Calculated properties

Crystal, Space group, Method, Energy of formation [eV/atom], observed
Re2FeB, P63/mmc, DFT-r2SCAN, 0.0, -
Ba3Sm4O9, R3, r2SCANh, -3.4, -
AlGe4N5, Cmc21, DFT-r2SCAN, -0.3, -
Zr2Nb4Mn7, R-3m, DFT-PBEsol, -0.1, -
Hg2Te, P-4m2, r2SCAN+rVV10, 0.0, -
AlMoO3(PO4), R3, r2SCAN+rVV10, -2.5, -
YScZrO5, P1, DFT-r2SCAN, -3.8, -
Fe3TaO7, R-3m, r2SCAN+U+rVV10, -2.0, -
CuIn3Te5, Cc, r2SCAN+rVV10, -0.4, -
Zr6Ta2NbC2N7, R3m, DFT-r2SCAN, -1.6, -
Ag2Pb2O3, I4/mmm, r2SCAN+rVV10, -0.7, -
FePdSbO5, P21, r2SCAN+U+rVV10, -1.4, -
ScAlZrSe5, Pm, r2SCAN+rVV10, -1.5, -
ZnTe, P4/nmm, r2SCAN+rVV10, -0.4, "ZnTe (zincblende, F-43m): formation enthalpy -119.2 kJ/mol, or -0.6177 eV/atom (298 K)"
FeCo2B, Pnma, DFT-r2SCAN, -0.2, -
ScAlTiO5, Pbam, DFT-r2SCAN, -3.4, -